Simulation summary

When a 3-atom gold nucleus on the clean α-Al2O3(0001) surface (unreacted with the surface) is calculated with r²SCAN+rVV10 (remark: this method missed its lab check; the flat form isn't level), the energy of the heaped or upright form less the flat-lying form is 0.34 eV. We ran r²SCAN+rVV10 on a 6-atom Ti cluster on bare TiN(111), ending in Ti (unreacted with the surface) (remark: this method missed its lab check; a larger cell may hold a lower, longer shape; the slab's magnetism may be an artefact) and found that its energy of the heaped or upright form less the flat-lying form is 1.11 eV. We ran HSE06+D3(BJ)//r²SCAN+rVV10 on tungsten cluster (n = 4) on a monolayer MoS2 support (unreacted with the surface) (remark: the same calculation in r2SCAN+rVV10 missed its lab check; rests on an intact structure that is metastable against reacting with the surface; the flat form isn't level) and found that its energy of the heaped or upright form less the flat-lying form is -0.88 eV. We ran PBEsol on Zn4/H-Si(111), with one H on every top Si atom (unreacted with the surface) (remark: the same calculation in r2SCAN+rVV10 missed its lab check) and found that its energy of the heaped or upright form less the flat-lying form is -0.32 eV.